First-principles data

compound; system; method; surface-normal KE of OH at 5.94 fs [eV]; surface-normal KE of OH at 12.77 fs [eV]; surface-normal KE of OH at 21.07 fs [eV]; surface-normal KE of OH at 30.07 fs [eV]; surface-normal KE of OH at 43.57 fs [eV]; surface-normal KE of OH at 57.02 fs [eV]
rearranged form of bare monoclinic HfO2(001), then modified (added HCl: 0.9 per nm²); recoil ejection of OH from the surface, kick along the outward normal to the group OH as a whole, which has 2 O-Hf bonds to the surface and whose O lies 0.94 Å below the highest atom, 1.06 nm² cell at 0 K, one trajectory after a recoil of 7.646 eV; r2SCAN molecular dynamics; 6.39; 4.31; 2.67; 1.68; 1.14; 0.93